DFT results

Dicobalt hexacarbonyl tert-butylacetylene adsorbed on a full inhibitor layer of (dimethylamino)trimethylsilane (bound by SiMe3(NMe2) + H* → SiC3H9* + C2H7N; 2.8 per nm²), less one molecule per cell, on amorphous SiO2 with 4.1 OH per 100 Å² of surface (surface cell area 1.45 nm²) was studied in r2SCAN+rVV10 (remark: one patch of a glass that a learned potential made; the slab has a lower form), where its shortest distance from the molecule's H to the surface's O equals 2.47 Å, its height of the precursor's Co above the undisturbed layer's top heavy atom equals 2.1 Å and its net Bader charge of the adsorbed molecule equals -0.02 e.